Calculated properties

Sc₄TlAl (space group P6̄m2, no. 187), (101̄2) slab by DFT-r2SCAN => γ_surf 1.34 J/m^2
SrHf(BO₃)₂ (space group R3̄, no. 148), (101̄7) slab by DFT-r2SCAN (remark: perhaps lowered by a distortion) => γ_surf 0.83 J/m^2
SrMg₅ (space group P6/mmm, no. 191), (213̄0) slab by DFT-r2SCAN => γ_surf 0.75 J/m^2
HfVO₄ (space group C2/m, no. 12), (010) slab by DFT-r2SCAN => γ_surf 1.02 J/m^2
eta-Nb₃Fe₃N, (311) slab by DFT-r2SCAN => γ_surf 2.77 J/m^2
β-MoB₂, (011̄5) slab by DFT-r2SCAN => γ_surf 2.93 J/m^2
perovskite ScRhO₃, (111) slab by DFT-r2SCAN (remark: may be polar) => γ_surf 1.88 J/m^2
orthorhombic perovskite CaZrO₃, (010) slab by r²SCAN+rVV10 => γ_surf 1.49 J/m^2